First-principles data

Q: What does hybrid DFT (HSE06) give for Ir substituting for Al in wurtzite aluminium nitride (charge 0, spin 1, about C3v symmetry, nucleus: Al with 4 N at 1.88 to 1.91 Å, 2.96 Å from the atom with the most spin, mean of 3 alike) (remark: the isotropic part lacks core polarization)?
A: The ²⁷Al isotropic hyperfine coupling constant is -2.35 MHz and the ²⁷Al anisotropic hyperfine constant b (A∥ = a + 2b) is 0.61 MHz.